Calculations on tetragonal Pt4 Ti5 W1 (#123) with vdW-DF3-opt2 yield a DOS near EF (about ±0.2 eV) of 1.077 states/eV per atom. Calculations on monoclinic Au1 Hg1 Ni10 (#12) (+6.75% shear, axes [010] and [100]) with SevenNet-l3i5 (machine-learned potential) yield a strain energy per atom of 15.79 meV atom⁻¹ and a τ of 6.204 GPa. Calculations on Pd2CuGa (P4/mmm) (-1.6% biaxial strain in the (001) plane) with DFT (PBEsol) yield a DOS near EF (about ±0.2 eV) of 0.191 states/eV per atom, a strain energy per atom of 4.160 meV atom⁻¹ and an average in-plane stress (tensile positive) of -3.050 GPa. With hybrid DFT (HSE06), we obtain for monoclinic Cd2 K2 Sr1 Te4 (#12) an E_form of -1.10 eV atom⁻¹.